Calculated properties

Calculations on hexagonal Ta5Si3 (P63/mcm) (-2% biaxial strain in the (0001) plane) with PW91 yield a density of states within about 0.4 eV of the Fermi level of 0.591 states/eV per atom.

With GGA-PBEsol, we obtain for tetragonal Sr4MoFe3O12 (P4/mmm, no. 123) a density of states within about 0.4 eV of the Fermi level of 0.290 states/eV per atom, a spin polarisation near the Fermi level of -32.45 % and a largest spin moment on one atom of 3.179 μB.

With DFT-LDA, we obtain for TaWSe4 (Pmmn) (remark: doubtful) a density of states within about 0.4 eV of the Fermi level of 0.458 states/eV per atom.

With DFT-LDA, we obtain for Co3NiSi8 (C2/m) (+1% uniaxial strain along [100]) a density of states within about 0.4 eV of the Fermi level of 0.287 states/eV per atom.

Calculations on monoclinic Pd2Se3S (Pc, no. 7) with DFT-LDA (remark: doubtful) yield a density of states within about 0.4 eV of the Fermi level of 0.257 states/eV per atom.

Calculations on PtCrO2 (C2/m) with r²SCAN+rVV10 yield a density of states within about 0.4 eV of the Fermi level of 0.136 states/eV per atom and a largest spin moment on one atom of 2.813 μB.

Calculations on monoclinic NbWV2O8 (P2/m, no. 10) (uniaxial strain ∥ [100]: +1.5%) with GGA-PBE yield a density of states within about 0.4 eV of the Fermi level of 0.491 states/eV per atom, a spin polarisation near the Fermi level of 68.44 %, a largest spin moment on one atom of 1.629 μB, an energy relative to the unstrained cell of 1.128 meV/atom and a uniaxial stress, positive in tension of 2.362 GPa.

With PBE+D3(BJ), we obtain for hexagonal NbWV2S8 (P-6m2, no. 187) (in the ferromagnetic phase) a density of states within about 0.4 eV of the Fermi level of 0.417 states/eV per atom, a spin polarisation near the Fermi level of -17.38 % and a largest spin moment on one atom of 0.782 μB.

Calculations on monoclinic ZrTi3Si4 (P2_1/m, no. 11) (uniaxial strain ∥ [010]: +2.25%) with r2SCAN meta-GGA (remark: doubtful: the average over energy may be far from the value at the Fermi level itself, and can even change the other way) yield a density of states within about 0.4 eV of the Fermi level of 0.360 states/eV per atom.

With GGA-PBE, we obtain for orthorhombic ZrWNi (Imma, no. 74) (in the ferromagnetic phase) a density of states within about 0.4 eV of the Fermi level of 1.217 states/eV per atom, a spin polarisation near the Fermi level of -0.53 % and a largest spin moment on one atom of 0.162 μB.

With PBE+D3(BJ), we obtain for cubic BiSe2 (Pa-3, no. 205) (remark: doubtful) a density of states within about 0.4 eV of the Fermi level of 0.802 states/eV per atom.

Calculations on trigonal Pb4AlGa3Si4H4 (P3m1, no. 156) with r2SCAN meta-GGA yield a density of states within about 0.4 eV of the Fermi level of 0.134 states/eV per atom.